DFT results

Q: What does B2GP-PLYP-D3(BJ)//ωB97X-D3(BJ) give for the gas-phase dissociative ionization e⁻ + GaCl2(iPr-amd) → GaCl2 + iPr-amd⁺ (rearranged) + 2 e⁻ (iPr-amd: N,N'-diisopropylacetamidinato) (remark: not checked against measurements)?
A: The reaction threshold energy from thermochemistry at 0 K is 9.90 eV.

Q: What does LC-ωPBE-D3(BJ)/SMD//B3LYP-D4 give for Si–Si cleavage through NH₃-assisted water attack on SiH(SiH₃)F-SiH₃ (a molecular model of silicon) in aqueous solution (associative attack at 1 molar etchant, with 3 more water molecules included explicitly) (remark: this method missed its lab check)?
A: The relative Gibbs energy of the pre-reactive complex (25 °C, separated reactants as zero) is 21.4 kJ/mol, the ΔG at 25 °C from the separated reactants to the first transition state (Si–O bond formation with hydrogen transfer) is 19.8 kJ/mol, the Gibbs free energy of the intermediate (adduct) relative to the separated reactants at 25 °C is 14.3 kJ/mol, the relative Gibbs free energy of transition state 2 at 25 °C (Si–Si bond cleavage and H transfer, separated reactants taken as zero) is 61.9 kJ/mol and the G_rel of the product complex (25 °C, reference: infinitely separated reactants) is -81.9 kJ/mol.

Q: What does rev-vdW-DF2 on r²SCAN+rVV10 geometries give for a single P atom on free-standing monolayer 1H-WSe₂ with two Se vacancies, one per face, as close together as possible (remark: barely checked against measurements)?
A: The binding energy E_b at the lowest-energy site (with respect to the isolated atom, positive for binding) is 4.61 eV and the deepest-site energy with respect to the adsorbed atom on the undefected layer is -4.03 eV.

Task: estimate the harmonic transition-state theory on rev-vdW-DF2 result for the reaction CH3CHCH3* → CH3CCH3* + H* on Al/Cu-terminated θ-CuAl2(101) (remark: this method missed its lab check on barriers).
Answer: log10 k_fwd (s⁻¹) at 200 °C 0.5, log10 k_fwd (s⁻¹) at 300 °C 2.6, log10 k_fwd (s⁻¹) at 400 °C 4.1 and log10 of the reverse rate constant in s⁻¹ at 300 °C, per site at unit coverages 7.6

Task: estimate the HSE06 (relaxed in HSE06) result for the Cl_O defect in amorphous In₂O₃ (on a fourfold-coordinated O site with In neighbors at 2.12, 2.15, 2.17 and 2.47 Å in the defect-free host) (remark: a learned potential made the glass; not checked against measurements; one site in one model).
Answer: Fermi level, counted upwards from the conduction band minimum, at which the ion takes two electrons and parts into a neutral O vacancy and a distant ion (charge +1) 0.45 eV

Task: estimate the PBEsol ΔSCF on HSE06 geometries result for a Si atom (bonded to 4 C at 1.87 to 1.96 Å; 2.5 Å from the defect's centre; 0.7 Å into the 4H-SiC from the interface at the Si face (0001) of 4H-SiC) at interstitial H (charge +1; 1.1 Å into the amorphous SiO2 from the interface at the Si face (0001) of 4H-SiC) in a stack of SiO₂ (nitrided) on SiC (4H polytype, polar planes) (remark: atoms' shifts narrowly missed their lab check; one small model of the interface; the frozen core made Si's shifts 12% too large in test molecules).
Answer: Si 2p binding energy shift with respect to the average in the interior of defect-free 4H-SiC 0.63 eV, initial-state contribution to the Si 2p core-level shift relative to the mean line position inside defect-free 4H-SiC 0.61 eV and final-state (FS) part of the silicon 2p photoemission line shift from the interior average of the 4H-SiC in the absence of the defect 0.02 eV

Task: estimate the r2SCAN result for interstitial Cl in Ti2CN (I41/amd) (Cl takes a site of C and pushes that atom out, under 1 bar each of HCl and H2, if no compound forms) (remark: not checked against measurements; the lowest interstitial has a host atom off its site, which may take a high barrier to reach; in the undisturbed crystal it would dissolve less, bind to vacancies much more strongly and perhaps move faster; the small cell strains the interstitial, raising its energy).
Answer: log₁₀ c_eq (dissolved Cl atoms per host atom, T = 100 °C) -108.0, log₁₀ c_eq (dissolved Cl atoms per host atom, T = 400 °C) -62.1 and log₁₀ c_eq (dissolved Cl atoms per host atom, T = 800 °C) -40.7

Q: What does r²SCAN+rVV10 give for the band of the antisymmetric C-H stretch of CH3 bonded to C (2 modes per cell) at the reacting site before the step Et* → CH2=CH2* + H* (earlier: Et is adsorbed alone) on bare Ru(0001) (1.0 nm² cell) (remark: such values missed their lab check in r2SCAN+rVV10)?
A: The harmonic vibrational frequency (intensity-weighted average) is 3073 cm-1, the anharmonic wavenumber ν̃_anh (Morse approximation) is 2942 cm-1 and the harmonic vibrational frequency upon H-to-D isotopic substitution is 2273 cm-1.

Task: estimate the r2SCAN result for an O atom (bonded to 3 In; to 4 In without the defect; 2.94 Å from the defect) at an O vacancy holding one H (charge +1; as H on metal; the missing O was bonded to 4 In; nearest metals In at 2.2 Å, In at 2.3 Å, In at 2.3 Å, In at 2.4 Å and In at 3.6 Å) in amorphous In-Ga oxide (In:Ga = 3:1) (remark: not checked against measurements; a learned potential made the glass; without the cell's charged background, about 0.2 eV higher per unit of positive charge; with the core hole its sign may differ).
Answer: initial-state O 1s core-level binding energy shift relative to the O average in the defect-free film -0.34 eV and initial-state contribution to the O 1s binding energy shift, referenced to the same atom with no defect present -0.35 eV

Q: What does r2SCAN give for the Hᵢ–Hᵢ pair in tetragonal tin(II) oxide (charge 0, C4v symmetry, local vibrational mode: the highest of 3, mainly a stretch of H-H)?
A: The isotope shift of the harmonic frequency on replacing both H atoms of the defect with D is -1189.9 cm-1 and the harmonic isotopic frequency ratio ω_H/ω_D (D substituted at both H sites of the defect) is 1.414.

Q: What does r²SCAN with semicore states give for an O atom (bonded to 1 Ga and 3 Zn at 1.81 to 2.28 Å) in amorphous gallium-zinc oxide (1:1 Ga:Zn) (quenched structure 6, no defects) (remark: such values missed their lab check; a learned potential made the glass; the sign means little, as η is near 1)?
A: The ¹⁷O C_Q is -4.26 MHz.

Task: estimate the PBEsol result for Br randomly substituted for W in cubic wolfram (Im3̄m, #229) (c = 3.0/100 per lattice site).
Answer: typical Br–Br nearest-neighbor distance 5.28 Å, typical separation of Br from its nearest W neighbour 2.66 Å and typical W–W nearest-neighbor distance 2.70 Å

Q: What does r2SCAN give for an O atom (bonded to 1 In and 3 Zn; 3.04 Å from the defect) at an O vacancy (charge +2; the missing O was bonded to 2 In and 2 Zn; nearest metals Zn at 2.1 Å, Zn at 2.2 Å, In at 2.3 Å, In at 2.8 Å and In at 3.3 Å) in amorphous indium-zinc oxide (1:1 In:Zn) (remark: such values missed their lab check; a learned potential made the glass)?
A: The ¹⁷O C_Q is -2.73 MHz and the electric field gradient asymmetry parameter is 0.72.

Q: What does PBEsol give for a stepped Al(100) surface with a single In adatom at a close-packed step?
A: The adsorption energy difference between the foot of the step and the terrace (step minus terrace, negative if the step is favored) is -0.232 eV.

Task: estimate the r²SCAN with half a core hole result for an O atom (neighbours Ga at 1.85 Å (which has 5 O), Ga at 1.88 Å (5 O), Ga at 1.94 Å (4 O); 2.62 Å from the defect) at an O vacancy (charge 0; the missing O was bonded to 3 Ga; nearest metals Ga at 1.5 Å, Ga at 1.6 Å, Ga at 2.1 Å, Ga at 3.3 Å and Ga at 3.4 Å) in amorphous indium-gallium oxide (1:5 In:Ga) (spectral broadening 1 eV, measured ZnO peak used as the energy calibration standard) (remark: not checked against measurements; a learned potential made the glass).
Answer: X-ray absorption cross-section σ at O K-edge peak 1 of 3 1.16 Mb, X-ray absorption cross-section σ at the 2nd of 3 O K-edge peaks 0.73 Mb and O K-edge NEXAFS cross section at the 3rd of 3 maxima 0.67 Mb

Q: What does transition-state theory on ωB97M-V//r²SCAN+rVV10 give for the reaction O-H* + (O)2AlEt* → (O)3Al* + C2H6 (later ligand exchange; following O-H* + AlEt3 → O-AlEt2* + C2H6 and then O-H* + O-AlEt2* → (O)2AlEt* + C2H6; the grafted Al is bonded to two O and one OH of the surface) on hydroxyl-terminated α-Al₂O₃(0001), 15.3 bridging OH per nm² (1.37 nm² simulation cell) (remark: r2SCAN+rVV10 missed its lab check on barriers)?
A: The log10 of the rate constant in s⁻¹ at 100 °C is -2.2, the log10 of the rate constant in s⁻¹ at 200 °C is 1.0, the log10 of the rate constant in s⁻¹ at 300 °C is 3.0 and the log10 of the rate constant in s⁻¹ at 400 °C is 4.5.